Simulation summary

pyrochlore Mn2In2O7; HSE06 (on a learned potential's structures, which DFT didn't relax again where its forces were small, with any size correction from that potential's own relaxations, and in HSE06's lattice) (remark: here with no correction for the supercell's size); HSE06-calculated migration energy Em of Cu_i along the easiest route: 1.251 eV
NaInSi2O6 (space group C2/c), ion: Cu, by: interstitial, directions: 1; a search for hops corrected in HSE06 (with a learned potential, which alone relaxed some or all structures); HSE06-calculated migration energy Em of Cu_i along the easiest route: 1.025 eV
G-La2Si2O7 (space group P2_1/c, monoclinic); a search for hops corrected in HSE06 (with a learned potential, which alone relaxed some or all structures); HSE06-calculated migration energy Em of Cu_i along the easiest route: 0.157 eV
tetragonal Hf3GeO8 (space group I-42m, tetragonal), ion: Cu, by: interstitial, directions: 1; a search for hops corrected in HSE06 (with a learned potential, which alone relaxed some or all structures); HSE06-calculated migration energy Em of Cu_i along the easiest route: 1.26 eV
α-Li2O; a search for hops corrected in HSE06 (with a learned potential, which alone relaxed some or all structures) (remark: here with no correction for the supercell's size); HSE06-calculated migration energy Em of Cu_i along the easiest route: 0.749 eV
orthorhombic LaScO3 (space group Pnma, orthorhombic); HSE06 (on a learned potential's structures, which DFT didn't relax again where its forces were small, with any size correction from that potential's own relaxations, and in HSE06's lattice); HSE06-calculated migration energy Em of Cu_i along the easiest route: 0.411 eV
Ga3AlN4 (space group Pm), ion: Cu, by: interstitial, directions: 1; a search for hops corrected in HSE06 (with a learned potential, which alone relaxed some or all structures); HSE06-calculated migration energy Em of Cu_i along the easiest route: 0.73 eV
ferroelectric LiTaO3; a search for hops corrected in HSE06 (with a learned potential, which alone relaxed some or all structures) (remark: here with no correction for the supercell's size); HSE06-calculated migration energy Em of Cu_i along the easiest route: 0.989 eV
MgAl2O4 spinel (space group Fd-3m, cubic); HSE06 (on a learned potential's structures, which DFT didn't relax again where its forces were small, with any size correction from that potential's own relaxations, and in HSE06's lattice); HSE06-calculated migration energy Em of Cu_i along the easiest route: 0.234 eV
ilmenite NiTiO3 (space group R-3, rhombohedral), ion: Cu, by: interstitial, directions: 1; a search for hops corrected in HSE06 (with a learned potential, which alone relaxed some or all structures); HSE06-calculated migration energy Em of Cu_i along the easiest route: 1.552 eV
LuAM (Lu4Al2O9); HSE06 (on a learned potential's structures, which DFT didn't relax again where its forces were small, with any size correction from that potential's own relaxations, and in HSE06's lattice); HSE06-calculated migration energy Em of Cu_i along the easiest route: 0.315 eV